Computed values

Q: What does LAK on r²SCAN geometries give for an O atom (bonded to 3 Ga; 3.80 Å from the defect) at an O vacancy (charge +2; the missing O was bonded to 1 Ga and 3 Zn; nearest metals Ga at 2.1 Å, Zn at 2.7 Å, Zn at 2.8 Å, Zn at 2.9 Å and Ga at 3.2 Å) in amorphous GaZnO_x (Ga/Zn = 1/1) (remark: such values missed their lab check; a learned potential made the glass; includes a lasting rearrangement of the glass)?
A: The electric quadrupole coupling constant C_Q of the O-17 nucleus is 5.24 MHz.

Task: estimate the PW6B95-D3(BJ)//ωB97X-D3(BJ) result for the product complex of the gas-phase abstraction Cu(iPr-amd) + O → Cu(CH3CH(CH2)NC(CH3)NCH(CH3)CH3) + OH (triplet; iPr-amd: N,N'-diisopropylacetamidinate) (remark: not checked against measurements).
Answer: enthalpy at 298 K with respect to the infinitely separated reactants -287.6 kJ mol⁻¹

Task: estimate the r2SCAN meta-GGA result for an O atom (bonded to 1 Ga and 3 Zn; 3.85 Å from the defect) at two interstitial H from a split H2 (charge 0; as one H on metal and a hydroxyl; the metals nearest to either H are Zn at 1.7 Å, Zn at 1.7 Å, Zn at 2.3 Å, Ga at 2.4 Å and Ga at 2.6 Å) in amorphous InGaZnO4 of low density (5.53 g/cm³) (remark: not checked against measurements; a learned potential made the glass; with the core hole its sign may differ).
Answer: O 1s XPS binding energy shift (initial-state approximation) referenced to the mean of all O sites in the defect-free film 0.61 eV and O 1s BE shift (initial state only, same atom, defective minus pristine) 0.12 eV

Task: estimate the r2SCAN meta-GGA result for a Ga atom (bonded to 5 O; 2.77 Å from the defect) at an O vacancy holding one H (charge +1; as H on metal; the missing O was bonded to 1 In and 2 Ga; nearest metals Ga at 1.7 Å, In at 2.2 Å, Ga at 2.8 Å, Ga at 3.0 Å and Ga at 3.3 Å) in amorphous InGaO_x (In/Ga = 1/5) (remark: such values missed their lab check; a learned potential made the glass; includes a lasting rearrangement of the glass).
Answer: C_Q(⁷¹Ga) -25.6 MHz and EFG asymmetry parameter η 0.69

Task: estimate the r²SCAN-D4/SMD//B3LYP-D4 result for aqueous-phase Si–As bond cleavage of SiH₂(OH)–AsH₂ by the NH₂O⁻ anion (cluster model of Si doped with As) (with 3 extra explicit water molecules and 1 M etchant, via an associative route) (remark: this method missed its lab check).
Answer: ΔG‡(25 °C, largest rise from reactants or any earlier minimum) 34.2 kJ mol⁻¹ and decadic logarithm of the Eyring–Polanyi rate per bond in s⁻¹ at 25 °C with etchant at 1 mol dm⁻³ 6.8

Q: What does r²SCAN on HSE06 geometries give for Sc on Hf's site next to interstitial H in monoclinic HfO2 [P21/c] (charge -1, spin 1/2, about C1 symmetry, nucleus: Hf with 7 O at 2.04 to 2.24 Å, 3.38 Å from the atom with the most spin) (remark: this charge is never the stable one)?
A: The site spin magnetisation (Voronoi-cell integration) is 0.025 electrons.

Q: What does HISS give for a vacancy of Zr in ZrSiO4 [I41/amd] (net spin 1 μB at charge -3 and 0 μB at charge -4) (remark: one charge is never the lowest (negative U))?
A: The ΔQ (-3/-4) is 2.20 amu^½ Å and the maximum displacement of any atom between the q = -3 and q = -4 geometries is 0.20 angstrom.

Q: What does rev-vdW-DF2 give for the reaction CH3O* → HCHO* + H* on Hf/N-terminated HfN(100) (remark: not checked against measurements)?
A: The energy of reaction with all species adsorbed separately is 0.35 eV.

Task: estimate the DD-PBE0 on HSE06 geometries result for Sc on Hf's site next to Sr on Hf's site in HfZrO4 [Pc] (polar orthorhombic phase, Hf and Zr in alternate (001) planes, charge 0, spin 1/2, about C1 symmetry, nucleus: Zr with 7 O at 2.02 to 2.32 Å, 2.12 Å from the atom with the most spin) (remark: a lower, rearranged state exists; the isotropic part lacks core polarization).
Answer: b(⁹¹Zr) (axial hf coupling, A∥ = a + 2b) 0.85 MHz

Q: What does optB88-vdW//rev-vdW-DF2 give for the elementary step CH₄* → CH₃* + H* on the CH₃-precovered (7.4 per nm²) Si-terminated Mo₃Si(110) surface (1.35 nm² surface supercell) (remark: the same calculation in rev-vdW-DF2 missed its lab check on clean surfaces' barriers; the layer rearranges into a lower form than its reference; the layer has a lower arrangement that the search missed; the barrier may be too high, as the path starts above the reactants' lowest state; the layer rearranges into a higher form than its reference, and a lower one may exist)?
A: The reverse activation barrier from the separately adsorbed products is 0.51 eV.

Task: estimate the binary-encounter-Bethe (BEB) theory on G0W0 levels//ωB97X-D3(BJ) result for gaseous TaCl4(NSi2H6) (name: tetrachloro(disilylamido)tantalum) (remark: not checked against measurements).
Answer: electron-impact ionisation rate coefficient for Maxwellian electrons at kT = 2 eV 5.2e-16 m³/s, electron-impact ionisation rate coefficient for Maxwellian electrons at kT = 3 eV 5.2e-15 m³/s, electron-impact ionisation rate coefficient for Maxwellian electrons at kT = 5 eV 3.8e-14 m³/s and electron-impact ionisation rate coefficient for Maxwellian electrons at kT = 10 eV 2e-13 m³/s

Task: estimate the DFT (PBEsol) result for the band of the antisymmetric N-C stretch of CH3 bonded to N (mixed with the rock of CH3 bonded to N; the lower in wavenumber of 2 such; one mode per cell) at the reacting site after the step O-HfCl3* + Me2NNH2 → O-HfCl2(NHNMe2)* + HCl (earlier: HfCl4 binds at O-H and loses Cl as HCl) on hydroxylated (101) face of α-cristobalite SiO₂ with 4.9 OH nm⁻² present as single silanols (1.6 nm² supercell) (remark: not checked against measurements; the product may have lower forms).
Answer: IR band intensity per simulation cell (electric field along the surface normal) 4.2 km/mol

Q: What does TASK on r²SCAN+rVV10 geometries give for a short-circuited Mo(110)/wurtzite Al₀.₆₇Sc₀.₃₃N(0001)/Mo(110) capacitor (8 cation planes thick, ordered alloy with zigzag chains of the rarer cation, bcc Mo strained to fit the film, abrupt single-domain model, with 1/3 N added for each outermost cation at its top interface, at the top electrode) (remark: the same calculation in r2SCAN+rVV10 missed its lab check; an electrode reconstructed; includes any change in the interface's bonding)?
A: The electron barrier with polarization pointing away from the electrode minus that with it pointing toward the electrode is -0.40 eV.

Q: What does harmonic transition-state theory on rev-vdW-DF2 give for the reaction PtO(CH2CHCH2)* → Pt(CH2CHCH2)* + O* on Pt(111) (remark: this method missed its lab check on barriers)?
A: The base-10 logarithm of the forward reaction rate constant in s⁻¹ at 200 °C is 12.4, the base-10 logarithm of the forward reaction rate constant in s⁻¹ at 300 °C is 12.5, the base-10 logarithm of the forward reaction rate constant in s⁻¹ at 400 °C is 12.5 and the lg(k_rev/s⁻¹) at 300 °C, site-normalised, unit coverages is 8.3.

Q: What does HSE06 ΔSCF on r²SCAN+rVV10 geometries give for a C atom (bonded to 3 H and N; C-N 1.45 Å) of intact adsorbed Zr(NEtMe)4 on hydroxylated monoclinic ZrO2(-111), with 4.5 bridging OH per nm² (coverage 0.75 per nm²) (remark: its lab check passed, but had no case like this; a bond of the surface opens)?
A: The C 1s BE (vs. E_vac of the adsorbate-free surface, one-point calibration to experiment) is 290.44 eV.

Q: What does r²SCAN+rVV10 give for the reaction Mg-O + NH3 → Mg-NH2 + H-O of one molecule with one Mg-O bond in glassy CaMgSi₂O₆ (at one 2.19 Å bond picked as typical, with the attacked Mg bonded to 6 O, and the leaving O to 1 Si, 2 Mg and 1 Ca at angles of 93°, 113° and 138° to the bond, with the molecule beside it, before it reacts) (remark: a learned potential made the glass; other bonds change too)?
A: The r(Mg_attacked–O_leaving) is 2.11 angstrom, the internuclear distance r between the attacked magnesium and the nitrogen of the attacking molecule is 3.13 angstrom, the internuclear distance r from the transferred H to the N of the attacking molecule is 1.02 angstrom and the d(O_leaving–H_transferred) is 4.19 angstrom.